{"compound": "Zn2BrCl3", "space_group": "Fmm2", "method": "HSE06+D3(BJ)", "bulk modulus [GPa]": 19}
{"compound": "Pb1 S3 Te1 Zn3", "space_group": "P3m1", "method": "r2SCAN0", "theoretical smallest direct gap [eV]": 2.386}
{"compound": "Ca1 Ga1 Ge1 Pd1", "space_group": "R3m", "method": "DFT (PBEsol)", "volume [Å³/atom]": 20.5}
{"compound": "ordered CdSe0.5Te0.5", "space_group": "I-42d", "system": "2 GPa", "method": "bond-order (force field)", "lowest optical phonon at the zone centre (negative if imaginary) [cm⁻¹]": 70.70}
{"compound": "In2 Mg1 O6 Si1", "space_group": "R3", "method": "HSE06 hybrid DFT", "theoretical smallest direct gap [eV]": 4.067}
{"compound": "Ti3 W5", "space_group": "P-4m2", "method": "r2SCAN+SOC", "energy of formation [eV/atom]": 0.09}
{"compound": "MgHgZn2O4", "space_group": "Pmm2", "method": "PET-OMAD-S+D3(BJ) (machine-learned potential)", "bulk modulus [GPa]": 128}
{"compound": "Al6 Au1 Zn2", "space_group": "P-62m", "system": "in the unit cell of NiZn2Al6", "method": "DFT-LDA", "theoretical band gap [eV]": 0.00}
{"compound": "Al2 Pd1", "space_group": "P-62m", "method": "PBEsol+DMFT", "largest lasting moment of a d shell in the paramagnet [μB]": 0.021, "largest instantaneous moment of a d shell [μB]": 0.715, "mass enhancement of the quasiparticles": 1.004}
{"compound": "ordered Ta0.25Nb0.75VAl", "space_group": "Pmm2", "system": "(001) in-plane biaxial strain of +0.5%", "method": "r2SCAN+SOC", "volume [Å³/atom]": 15.6}
{"compound": "Ti2 V2 W3", "space_group": "R-3m", "method": "r2SCAN meta-GGA", "resistivity from phonons at 300 K (in the basal plane) [μΩ cm]": 34.06, "resistivity from phonons at 300 K (along c) [μΩ cm]": 34.96, "electron-phonon coupling constant λ": 0.859, "electrons' mean free path at 300 K [nm]": 2.219}
{"compound": "ZnSiO3 (zinc metasilicate)", "space_group": "Amm2", "method": "PBE0+SOC", "lowest optical phonon at the zone centre (negative if imaginary) [cm⁻¹]": 88.67}
{"compound": "La1 Pt1 Zn1", "space_group": "P4/nmm", "method": "r2SCAN meta-GGA", "resistivity from phonons at 300 K (in the basal plane) [μΩ cm]": 25.85, "resistivity from phonons at 300 K (along c) [μΩ cm]": 97.22, "electron-phonon coupling constant λ": 0.592, "electrons' mean free path at 300 K [nm]": 4.441}
{"compound": "As1 Au1", "space_group": "P4/nmm", "system": "in the unit cell of InAs", "method": "rev-vdW-DF2", "lowest optical phonon at the zone centre (negative if imaginary) [cm⁻¹]": -56.00}
{"compound": "AsSCl", "space_group": "P21/m", "method": "rVV10", "remark": "doubtful", "mean electron mass [m_e]": 0.35}
{"compound": "V3Ru2Ir", "space_group": "C2/m", "method": "HSE06 hybrid DFT", "remark": "without LO-TO splitting", "top optical phonon [cm-1]": 287}